an extra Rh atom in organosilicate glass (SiCOH) with one methyl group to three Si (charge 0, mean over cells) was studied in r2SCAN meta-GGA (remark: not checked against measurements; the glass is a bond-switching model), where its overall barrier to travel 10 Å from the most stable position equals 1.52 eV.
an extra Au atom in FSG dielectric (SiOF) (7% F) (charge 0, mean over cells) was studied in DD-PBE0 on r2SCAN geometries (remark: not checked against measurements; the glass is a bond-switching model), where its overall barrier to travel 10 Å from the most stable position equals 0.98 eV.
Within r2SCAN+rVV10 on r2SCAN geometries, an added Mo atom in organosilicate glass (SiCOH), methyl-to-silicon ratio 2:3 (charge +1, mean over cells) (remark: not checked against measurements; the glass is a bond-switching model; a lower path may be missing) is found to have an overall barrier to travel 10 Å from the most stable position of 1.77 eV.
Within r2SCAN+rVV10 on r2SCAN geometries, a single interstitial Ru atom in a-Nb2O5 (charge +3, mean over cells) (remark: not checked against measurements; a learned potential made the glass; a lower path may be missing) is found to have an overall barrier to travel 10 Å from the most stable position of 1.99 eV.
an extra Rh atom in amorphous sp²-bonded BN (charge 0, mean over cells) was studied in r2SCAN+rVV10 on r2SCAN geometries (remark: not checked against measurements; the glass is a bond-switching model; the guest binds to a flaw of the glass in some cells; may be too low, as a lower state was found), where its overall barrier to travel 10 Å from the most stable position equals 1.77 eV.
an extra Zn atom in amorphous Zr2Al2O7 (charge +2, mean over cells) was studied in DD-PBE0 on r2SCAN geometries (remark: not checked against measurements; a learned potential made the glass; a lower path may be missing), where its overall barrier to travel 10 Å from the most stable position equals 2.38 eV.
an extra Ca atom in amorphous HfO2 (charge +2, mean over cells) was studied in HSE06 on r2SCAN geometries (remark: not checked against measurements; a learned potential made the glass; a lower path may be missing), where its overall barrier to travel 10 Å from the most stable position equals 4.00 eV.
an extra Mg atom in borophosphosilicate glass with 3 B and 2 P per 14 Si (charge 0, mean over cells) was studied in HSE06 on r2SCAN geometries (remark: not checked against measurements; the glass is a bond-switching model; a lower path may be missing), where its overall barrier to travel 10 Å from the most stable position equals 2.51 eV.